Crystal; System; Method; Average Ge–Ge bond distance to the substrate before the kick [Å]; ⟨d(Ge-F)⟩ within the group before the kick [Å]; Group Bader charge q_Bader before recoil [e]
initially clean asymmetric-dimer Ge(100)-p(2×2) with HF added to a coverage of 6.3 × 10¹⁴ cm⁻²; recoil ejection of GeF2 from the surface, kick along the outward normal to the group GeF2 as a whole, which has 2 Ge-Ge bonds to the surface and whose Ge lies 3.38 Å below the highest atom, 1.28 nm² cell at 0 K; r2SCAN meta-GGA; 2.42; 1.77; -0.27